First-principles data

1. BaCaRe2H18 (space group P-3m1), +1.2% uniaxial strain along [0001]: PET-OMat-S (machine-learned potential) energy relative to the unstrained cell 0.236 meV/atom, uniaxial stress, positive in tension 0.711 GPa
2. rock-salt SnTe (space group Fm-3m), +3% biaxial strain in the (001) plane, other dimensions held: r2SCAN energy relative to the unstrained cell 20.92 meV/atom, mean in-plane stress, positive in tension 3.190 GPa